Calculated properties

## tetragonal germanium dioxide, Tc at the Ge position (Tc_{Ge}), charge -1, spin 1, about D2h symmetry, nucleus: Ge with 6 O at 1.84 to 1.92 Å, 3.46 Å from the atom with the most spin, mean of 4 alike
HSE06 results
⁷³Ge quadrupolar coupling constant: 24.8 MHz
η: 0.61
net unpaired spin inside the atomic Voronoi polyhedron: 0.005 electrons
site-projected net spin of s character (PAW sphere): 0.003 electrons
p-projected spin magnetization within the atom's PAW sphere: 0.002 electrons
N_d↑ − N_d↓ in the atom's PAW sphere: 0.001 electrons

## AlSb (F-43m) with Te on 6.25% of the Sb sites (1.1×10²¹ cm⁻³), periodic array of neutral dopants, at the undoped r2SCAN+rVV10 lattice, no spin-orbit coupling
HSE06 on r2SCAN geometries results
remark: not checked against measurements
electron–dopant scattering potential (rms matrix element × cell volume) for states 1.02 Å⁻¹ apart and 0.02 eV from the band edge: 53 eV Å³

## reactant complex of the gas-phase oxidative addition NbCp(CO)3 + SiH2Cl2 → Nb(SiH2Cl)CpCl(CO)3, spin multiplicity 1
ωB97X-D3(BJ) results
molar entropy at 298 K and 1 bar referenced to the isolated reactants: -183.1 J/(mol K)
d(Nb–H) of the additional bond between the reactants: 1.81 Å
bond order (Mayer) of the additional Nb···H bonding interaction between the reactants: 0.50
d(C–Si) of the additional bond between the reactants: 2.55 Å
bond order (Mayer) of the additional C···Si bonding interaction between the reactants: 0.17
d(C–H) of the additional bond between the reactants: 1.93 Å

## HfSiO4 (I41/amd), vanadium (V, which isn't a vacancy) on Hf's site, charge -2, spin 3/2, about C2v symmetry, nucleus: Si with 4 O at 1.61 to 1.63 Å, 2.73 Å from the atom with the most spin
HSE06 results
remark: the isotropic part lacks core polarization
²⁹Si isotropic hyperfine coupling constant: -1.59 MHz
anisotropic HF interaction constant b for ²⁹Si (defined by A∥ = a + 2b): -0.69 MHz

## GaN (gallium nitride), Mo interstitial defect (Moᵢ), charge +2, spin 1, about Cs symmetry, nucleus: Ga with 3 N at 1.81 to 2.07 Å, 1 Mo at 2.31 Å and 1 Ga at 2.73 Å, 2.31 Å from the atom with the most spin
PBEsol on HSE06 geometries results
remark: the isotropic part lacks core polarization
isotropic hf interaction constant a of ⁶⁹Ga: -101 MHz
⁶⁹Ga anisotropic hyperfine parameter b (A∥ = a + 2b): -0.59 MHz

## ZnTe (F-43m) at 6.25% I occupancy of the Te site (1.1×10²¹ I atoms per cm³), ordered doping with neutral centers, lattice parameters constrained to undoped r2SCAN+rVV10 values, excluding spin-orbit coupling
HSE06 on r2SCAN geometries results
remark: this method missed its lab check
theoretical band-gap change ΔE_g for jellium electron doping of the pure host to the same carrier concentration: -0.024 eV

## V_N near the Si₃N₄/GaN(11̄00) interface, 1.6 Å into the GaN from interface 2, at a site bonded to 4 Ga, Fermi level at the VBM of GaN, against N2 molecules
HSE06 results
remark: one site in one model; not checked against measurements
E_form(q = +2): 0.06 eV
E_form(q = +1): 0.76 eV
E_form(q = 0): 3.66 eV
E_form(q = -1): 6.59 eV
E_form(q = -2): 10.71 eV

## non-crystalline HfO₂ carrying 6.7 fluorine atoms per nm² of surface, surface O atom (bonded to N of the adsorbate; 0.8 Å above the adsorbate-free surface's top heavy atom) beside reacted NF3 (split into NO (with O from the slab, with no bond to the surface) and 3 × F (on Hf)), θ = 0.84 nm⁻²
r2SCAN+rVV10 results
remark: one small patch, and a learned potential made the glass; the surface is metastable, as it has a lower form; other products may be lower
O–N(ads) bond length: 1.09 Å

## amorphous In-Ga oxide (In:Ga = 1:2), Ga atom (bonded to 5 O; 3.37 Å from the defect) at an O vacancy with one H 4.3 Å away (charge +1; as H on metal; the missing O was bonded to 1 In and 2 Ga; the metals nearest to the vacant site are Ga at 1.9 Å, In at 2.0 Å, Ga at 2.3 Å, In at 2.9 Å and Ga at 3.5 Å)
LAK on r2SCAN geometries results
remark: such values missed their lab check; a learned potential made the glass
⁷¹Ga quadrupolar coupling constant C_Q: 14.0 MHz

## the reaction Hf(NH3)Cl2* → Hf(NH3)Cl* + Cl* on Hf/N-terminated HfN(100)
rev-vdW-DF2 results
remark: this method missed its lab check
intrinsic activation energy of the surface step, from the adsorbed reactant: 0.93 eV

## amorphous In-Ga-Zn-O (In:Ga:Zn = 4:1:1), Zn atom (neighbours O at 1.93, 1.98, 2.00 and 2.40 Å; H at 1.69 Å; nearest metal Ga at 2.92 Å; 1.69 Å from the defect) at interstitial H (charge -1; as H on metal; nearest metals Zn at 1.7 Å, In at 1.8 Å, Ga at 2.8 Å, In at 3.3 Å and In at 3.4 Å)
LAK ΔSCF on r2SCAN geometries results
remark: not checked against measurements; a learned potential made the glass; usually not the lowest form at this charge; without the cell's charged background, about 0.2 eV higher per unit of positive charge
Zn 2p core-level binding energy shift relative to the Zn average in the defect-free film: 0.34 eV

## TaSi₂ (tantalum disilicide) (P6₂22, no. 180), Be interstitial defect (Beᵢ)
r2SCAN results
remark: not checked against measurements
dissolution energy of Be, referenced to bulk Be: 1.76 eV

## amorphous oxide of Ga and Zn in the atomic ratio 1:1, O atom (bonded to 1 Ga and 2 Zn; to 1 Ga and 3 Zn without the defect; 2.42 Å from the defect) at interstitial H (charge -1; as a hydroxyl; nearest metals Zn at 2.3 Å, Zn at 2.4 Å, Ga at 2.6 Å, Zn at 2.9 Å and Ga at 2.9 Å)
HSE06 on r2SCAN geometries results
remark: such values missed their lab check; a learned potential made the glass; metals trap two of the electrons; includes a lasting rearrangement of the glass
C_Q(¹⁷O): 5.67 MHz

## H interstitial in amorphous In-Si-Zn-O (In:Si:Zn = 3:1:2), charge -1, H bonded to an O whose neighbours are Zn at 2.12 Å, In at 2.24 Å, In at 2.30 Å, next O at 1.6 Å from the H
r2SCAN results
remark: a learned potential made the glass; this method's wavenumbers just missed their lab check
O-H stretching vibration wavenumber without anharmonic correction: 3192 cm-1
r(O–H): 0.990 Å
net charge on H by Bader partitioning: 0.61 e

## the reaction RuCl4* → RuCl3* + Cl* on Ru/Si-terminated CsCl-type RuSi(110) precovered with 16.5 Ru per nm², 0.97 nm² cell
optB88-vdW//rev-vdW-DF2 results
remark: the same calculation in rev-vdW-DF2 missed its lab check on clean surfaces' barriers; the program warned about an electronic state
TS energy vs. gas-phase reactant: -6.92 eV
ΔE_a,app (covered − clean), with gas-phase reference states: -3.05 eV

## reaction Mo(N(CH3)2)4* + O* → Mo(CH3NCH2)(N(CH3)2)3* + OH* on Mo(321) precovered with 10.8 O per nm², slab cell with a surface area of 1.67 nm²
rev-vdW-DF2 results
remark: this method missed its lab check on clean surfaces' barriers; the layer rearranges into a higher form than its reference, and a lower one may exist; the clean surface's cell may differ in width
ΔE_a,app (covered − clean), with gas-phase reference states: 1.96 eV

## amorphous In₃GaZn₂O₈ with an amorphous Al₂O₃ overlayer, O atom (bonded to 1 H at 1.00 Å, 1 Zn at 1.97 Å, 1 Ga at 2.02 Å and 1 In at 2.35 Å; bonded to the added H; 1.6 Å into the amorphous In3GaZn2O8 from the interface) at an O vacancy with added H (charge +3; 0.9 Å into the amorphous In3GaZn2O8 from the interface) in a stack
r2SCAN ΔSCF on HSE06 geometries results
remark: atoms' shifts narrowly missed their lab check; one small model of the interface; includes a wider rearrangement of the stack; atoms move off their sites; the passivant doesn't stay bonded at the defect
E_B(O 1s, with defect) − E_B(O 1s, same atom without defect): 2.59 eV

## GaAs (F-43m), Cd on Ga's site at the As core of the 30° Shockley partial, Burgers vector 1/6⟨112⟩, line along ⟨110⟩, glide plane (111), core structure: glide set, with its core atoms paired along the line, one defect per 16.0 Å of line
r2SCAN results
remark: this method missed its lab check in Si; includes the potential of a charged line, which depends on the cell
binding energy to the dislocation in charge state -1 (positive = attractive): 0.55 eV

## ZrF₄(100) in the β phase, reaction Zr* + 4 F* + en(g) → Zr vacancy + ZrF4(en)(g) (en = ethylenediamine) at a top Zr atom (originally bonded to 6 F), 1.54 nm² slab cell
rev-vdW-DF2//r2SCAN+rVV10 results
remark: not checked against measurements
overall energy of reaction per atom etched: 0.88 eV

## Ga₂O₃ with an amorphous structure, Ga atom (bonded to 5 O; 3.68 Å from the defect) at an O vacancy with one H 2.1 Å away (charge -1; as H on metal; the missing O was bonded to 3 Ga; the metals nearest to the vacant site are Ga at 1.4 Å, Ga at 1.6 Å, Ga at 2.2 Å, Ga at 3.2 Å and Ga at 3.6 Å)
r2SCAN results
remark: such values missed their lab check; a learned potential made the glass; metals trap two of the electrons
⁷¹Ga quadrupolar coupling constant C_Q: 11.3 MHz
quadrupole asymmetry parameter η: 0.35

## amorphous oxide of Ga and Zn in the atomic ratio 2:1, O atom (neighbours Ga at 1.81 Å (which has 4 O), Ga at 1.92 Å (4 O), Zn at 2.05 Å (3 O); 2.45 Å from the defect) at interstitial H (charge -1; as H on metal; nearest metals Zn at 1.6 Å, Ga at 1.9 Å, Ga at 2.9 Å, Ga at 2.9 Å and Ga at 3.0 Å)
HSE06 on r2SCAN geometries results
remark: such values missed their lab check; a learned potential made the glass; usually not the lowest form at this charge
C_Q(¹⁷O): -4.20 MHz
quadrupole asymmetry parameter η: 0.76

## aqueous PAA + HF oxidation of the Si–Ge bond of SiH₂(OH)–GeH₃, a SiGe cluster model, 3 additional explicit water molecules, 1 M preassociated etchant, stepwise oxidation
LC-ωPBE-D3(BJ)/SMD//B3LYP-D4 results
remark: this method missed its lab check
reactant-complex free energy at 25 °C, referenced to the free reactants: 21.7 kJ/mol
ΔG_TS1 vs. isolated reactants (Si–F bond making plus 5 H transfers, T = 25 °C): 59.7 kJ/mol
free-energy difference at 25 °C (first intermediate, an adduct, minus separated reactants): 10.1 kJ/mol
free energy of the Si–O bond-forming/H-transfer transition state TS2 at 25 °C relative to the reactants at infinite separation: 77.0 kJ/mol
G_rel of intermediate 2 (adduct, 25 °C, reference: reactants at infinite separation): 78.3 kJ/mol
Gibbs energy of the third transition state relative to the separated reactants (Ge-O forms, Si-Ge breaks and O-O breaks, 25 °C): 97.5 kJ/mol

## Co (cobalt) (Fm3̄m, no. 225), substitutional-interstitial Ru-O pair (Ru on the Co site), 108-atom host supercell
r2SCAN results
remark: not checked against measurements; r2SCAN overstates cobalt's moment
E_bind for the most energetically favourable geometry found (positive if bound): 0.005 eV

## conversion of surface-bound RhCl(PF₃)₂ and Al(CH₃)₂ into surface-bound Al(CH₃)₂Cl and Rh(PF₃)₂ on Rh(100)
harmonic transition-state theory on r2SCAN+rVV10//rev-vdW-DF2 results
remark: the same calculation in rev-vdW-DF2 missed its lab check on barriers; a bond is so stretched that an adsorbate may be little more than its pieces
log₁₀(k_1/s⁻¹), forward step, per site with θ = 1 for each adsorbed reactant, T = 200 °C: 7.8
log₁₀(k_1/s⁻¹), forward step, per site with θ = 1 for each adsorbed reactant, T = 300 °C: 8.6
log₁₀(k_1/s⁻¹), forward step, per site with θ = 1 for each adsorbed reactant, T = 400 °C: 9.1